Calculated properties

vdW-DF-cx predicts that Pd₂InSn (P4/mmm) (remark: doubtful) has a Fermi-surface average of vF of 8.053 10⁵ m/s. vdW-DF2 gives LaNi₂Si (R3̄m) a Fermi-surface average of vF of 4.215 10⁵ m/s. MS2 gives BaSr₂Zn (P4mm) (remark: doubtful) a Fermi-surface average of vF of 2.838 10⁵ m/s. DFT (r2SCAN) predicts that L12 Ni₃Ge (-4.5% (111) biaxial strain, out-of-plane dimension fixed) has a Fermi-surface average of vF of 1.692 10⁵ m/s, an energy difference ΔE with respect to the unstrained lattice of 83.99 meV per atom and an average in-plane stress (σxx + σyy)/2 (tensile > 0) of -30.86 GPa. rSCAN predicts that Ba₂MgAu (P3m1) (remark: doubtful) has a Fermi-surface average of vF of 2.462 10⁵ m/s. hybrid DFT (HSE06) predicts that ordered Zr₀.₅Ti₀.₅Fe (P4/mmm) (remark: doubtful) has a Fermi-surface average of vF of 5.706 10⁵ m/s. rSCAN gives hcp Cd (-2.25% axial strain along [112̄0] at fixed cross-section) (remark: doubtful) a Fermi-surface average of vF of 12.53 10⁵ m/s. mBEEF predicts that AgAuIn2 (Amm2) (on the lattice of AgZnIn2) (remark: doubtful) has a Fermi-surface average of vF of 11.75 10⁵ m/s.